Calculated properties

With DFT (PBEsol), we obtain for Y$_{2}$Mn$_{2}$AlSb in Amm2 a DOS within ~0.2 eV of E$_{F}$ of 1.251 states/eV per atom, a spin polarization around the Fermi energy of -28.55 % and a maximum site-projected spin moment of 2.792 Bohr magnetons. With DFT (PBE), we obtain for the (100) surface of LiNiP in P4/nmm (9.3 Å film) a DOS within ~0.2 eV of E$_{F}$ of 0.637 states/eV per atom. With DFT (PBEsol), we obtain for the (11-20) surface of RhCo in P-6m2 (3.9 Å film) a DOS within ~0.2 eV of E$_{F}$ of 1.457 states/eV per atom, a spin polarization around the Fermi energy of -12.64 % and a maximum site-projected spin moment of 1.978 Bohr magnetons. With WC, we obtain for a (010)-oriented slab of Ta$_{2}$O$_{5}$ (tantalum(V) oxide) (thickness ≈ 13 Å, S substituted for the outermost O) a DOS within ~0.2 eV of E$_{F}$ of 0.279 states/eV per atom. Calculations on LiCoAs (001) in P4/nmm (6.1 Å thick) with r2SCAN meta-GGA yield a DOS within ~0.2 eV of E$_{F}$ of 0.809 states/eV per atom. With DFT (PBEsol), we obtain for VNbC$_{2}$ (11$\bar{2}$0) in P$\bar{6}$m2 (5.9 Å thick) a DOS within ~0.2 eV of E$_{F}$ of 0.563 states/eV per atom, a spin polarization around the Fermi energy of 10.44 % and a maximum site-projected spin moment of 0.302 Bohr magnetons. Calculations on B1 hafnium mononitride (001) (9.1 Å thick) with r2SCAN meta-GGA yield a DOS within ~0.2 eV of E$_{F}$ of 0.449 states/eV per atom. With DFT-LDA, we obtain for SrLaGe$_{4}$ (11$\bar{2}$0) in P6/mmm (6.6 Å thick) a DOS within ~0.2 eV of E$_{F}$ of 0.495 states/eV per atom. Calculations on a (001)-oriented slab of NbC (niobium(IV) carbide) (around 9 Å in thickness) with r2SCAN meta-GGA yield a DOS within ~0.2 eV of E$_{F}$ of 0.386 states/eV per atom. Calculations on FeNi$_{4}$ (100) in C2/m (7.2 Å thick) with DFT (PBE) yield a DOS within ~0.2 eV of E$_{F}$ of 1.442 states/eV per atom, a spin polarization around the Fermi energy of -77.13 % and a maximum site-projected spin moment of 2.807 Bohr magnetons. Calculations on GaSn (10$\bar{1}$0) in P6$_{3}$/mmc (7.6 Å thick) with DFT (PBE) yield a DOS within ~0.2 eV of E$_{F}$ of 0.549 states/eV per atom. Calculations on Ti$_{2}$VCN$_{2}$ (010) in Immm (8.3 Å thick) with DFT-LDA yield a DOS within ~0.2 eV of E$_{F}$ of 0.394 states/eV per atom. Calculations on AgSiF6 in #2 with PBE+D3 yield a DOS within ~0.2 eV of E$_{F}$ of 0.686 states/eV per atom. With optB88-vdW, we obtain for Hf2ZrC3 in P-3m1 a DOS within ~0.2 eV of E$_{F}$ of 0.136 states/eV per atom. Calculations on a (100)-oriented slab of TiIrO$_{4}$ (t$_{film}$ ≈ 10 Å, surface ∥ parent {110}_tet, S replacing the outermost O) with vdW-DF-C09 yield a DOS within ~0.2 eV of E$_{F}$ of 0.611 states/eV per atom. With DFT (PBEsol), we obtain for Ru$_{3}$RhCo$_{2}$Al$_{6}$ (100) in P2/m (12.4 Å thick) a DOS within ~0.2 eV of E$_{F}$ of 0.720 states/eV per atom. With DFT (PBEsol), we obtain for the (100) surface of BaIn4 in I4/mmm (4.9 Å film) a DOS within ~0.2 eV of E$_{F}$ of 0.786 states/eV per atom. With DFT (PBEsol), we obtain for TaNbAsP (010) in Imm2 (3.4 Å thick) (remark: doubtful) a DOS within ~0.2 eV of E$_{F}$ of 0.650 states/eV per atom. Calculations on Nb$_{2}$C (niobium subcarbide) in P$\bar{3}$m1 with DFT (PBEsol) yield a DOS within ~0.2 eV of E$_{F}$ of 0.501 states/eV per atom and an avg. Fermi velocity v$_{F}$ of 3.056 10⁵ m/s. Calculations on Co4Pt2Ni in C2/m with DFT (PBEsol) yield a DOS within ~0.2 eV of E$_{F}$ of 1.193 states/eV per atom, a spin polarization around the Fermi energy of -63.61 % and a maximum site-projected spin moment of 1.745 Bohr magnetons. Calculations on TiRuO$_{4}$ (100) in Cmmm (12.9 Å thick) with WC yield a DOS within ~0.2 eV of E$_{F}$ of 0.658 states/eV per atom. With r2SCAN meta-GGA, we obtain for the (11-20) surface of HfTaNbC3 in P3m1 (9.5 Å film) a DOS within ~0.2 eV of E$_{F}$ of 0.319 states/eV per atom. Calculations on CaNi$_{2}$Si$_{2}$ (100) in I4/mmm (4.0 Å thick) with DFT-LDA yield a DOS within ~0.2 eV of E$_{F}$ of 0.802 states/eV per atom. With DFT (PBEsol), we obtain for LiMg$_{2}$Sn (010) in Cm (10.0 Å thick) a DOS within ~0.2 eV of E$_{F}$ of 0.346 states/eV per atom.